DFT results

r²SCAN gives a freestanding (111) thin film (t = 1.12 nm) of cubic ruthenium aluminide [Pm-3m] (13 atomic layers, both faces Al-terminated, with 6.5 F atoms/nm² adsorbed in an ordered layer on the top face) an adsorption height of F relative to the highest film atom of 1.22 Å and a shortest F(ads)–Al interatomic distance of 1.71 Å.